Computed values

In3As2P [No. 36]
functional: hybrid DFT (HSE06)
remark: doubtful: it includes the strain energy of another functional's geometry
mixing enthalpy with respect to P63mc InP and P63mc InAs: 1.695 meV/atom

In6AsP5 [No. 157]
functional: r2SCAN+D3(BJ)
remark: doubtful: it includes the strain energy of another functional's geometry
mixing enthalpy with respect to P63mc InP and P63mc InAs: 1.709 meV/atom